Compound & Symmetry & Case & Functional & Remark & Result \\
\hline
L12 MnNi3 & Pm-3m, no. 221 & -1% axial strain in the [110] direction & PET-OMat-S (machine-learned potential) & - & energy difference ΔE with respect to the unstrained lattice 0.893 meV/atom; uniaxial stress σ (positive in tension) -2.581 GPa \\
Sr2La2O2Te3 & C2/m, no. 12 & - & r²SCAN+D4 & doubtful: it includes the strain energy of another functional's geometry & formation energy -2.5 eV per atom \\
TaTiPd4Zn2 & Cmmm & - & HSE06 hybrid DFT & - & DOS within ~0.4 eV of EF 0.294 states/eV per atom; electron spin polarization in an energy window around EF 29.91 %; arithmetic mean of the Voigt and Reuss shear moduli 66.81 GPa; Young's modulus (Voigt–Reuss–Hill average) 177.6 GPa; max. Γ phonon freq. (computed cell) 245.3 1/cm; maximum local spin moment 0.843 μ_B \\
NbZrGe2As2 & P4mm, no. 99 & - & DFT (PBEsol) & without LO-TO splitting & ω_max(Γ) 263 1/cm \\